{"compound": "Rb2HgZnF6 (rubidium mercury zinc fluoride)", "space_group": "Fm-3m, cubic", "method": "HSE06+BSE", "589 nm refractive index with excitonic contributions included": 1.666}
{"compound": "CsRbBr2 (cesium rubidium bromide)", "space_group": "P4/mmm, tetragonal", "method": "HSE06+BSE", "589 nm refractive index with excitonic contributions included": 1.901}
{"compound": "rhombohedral perovskite lanthanum gallate", "system": "+3.6% equibiaxial strain in (0001), other strain components zero", "method": "HSE06+BSE", "589 nm refractive index with excitonic contributions included": 2.224}
{"compound": "rock-salt aluminum nitride", "expt.": "AlN (P63mc): refractive index 2.15 (at 413.3 nm)", "method": "HSE06+BSE", "589 nm refractive index with excitonic contributions included": 2.367}
{"compound": "BeZnS2 (beryllium zinc sulfide)", "space_group": "P-4m2, tetragonal", "system": "uniaxial [001] strain of +3%, laterally clamped", "method": "HSE06+BSE", "589 nm refractive index with excitonic contributions included": 2.581}
{"compound": "CH", "space_group": "P-3m1", "method": "HSE06+BSE", "589 nm refractive index with excitonic contributions included": 1.966}
{"compound": "Sr5MgS6", "space_group": "C2/m", "system": "+2.4% uniaxial strain along [010]", "method": "HSE06+BSE", "589 nm refractive index with excitonic contributions included": 2.372}
{"compound": "BeZn2CdS4 (beryllium zinc cadmium sulfide)", "space_group": "P-42m, tetragonal", "method": "G0W0+BSE", "589 nm refractive index with excitonic contributions included": 2.480}
{"compound": "Mg3ZnSe4", "space_group": "Amm2", "system": "+1% biaxial strain in the (010) plane", "method": "HSE06+BSE", "589 nm refractive index with excitonic contributions included": 2.474}
{"compound": "Cl1 I2 Li3", "space_group": "Imm2, orthorhombic", "system": "+0.75% biaxial strain parallel to (001)", "method": "HSE06+BSE", "589 nm refractive index with excitonic contributions included": 1.983}
{"compound": "Cs3 F2 I1", "space_group": "P-3m1, trigonal", "method": "HSE06+BSE", "589 nm refractive index with excitonic contributions included": 1.800}
{"compound": "zinc-blende magnesium selenide", "system": "+2.25% equibiaxial strain in (111), other strain components zero", "expt.": "unstrained MgSe (phase not stated): refractive index 2.44 (at 589 nm)", "method": "G0W0+BSE", "589 nm refractive index with excitonic contributions included": 2.234}